DFT results

amorphous Co50Nb20Ni15Si15 by r2SCAN (remark: a learned potential made the glass) → density 8.278 g/cm³, mean coordination 12.3, mean bond length 2.594 Å, formation energy -0.140 eV/atom
non-crystalline 64.1SiO$_2$–25.4ZrO$_2$–10.5B$_2$O$_3$ (mol%) by r2SCAN+rVV10 (remark: a learned potential made the glass) → density 2.843 g/cm³, Young's modulus 60.0 GPa, mean coordination of the cations 4.18, mean bond length 1.717 Å, formation energy -3.03 eV/atom
non-crystalline Ge$_{36}$S$_{64}$ by HSE06 (remark: a learned potential made the glass) → computed gap without tail states 2.85 eV
non-crystalline 85.7SnO$_2$-14.3In$_2$O$_3$ (mol%) by r2SCAN with HSE06's shift (remark: a learned potential made the glass) → computed Tauc gap 2.03 eV, refractive index at 633 nm 2.138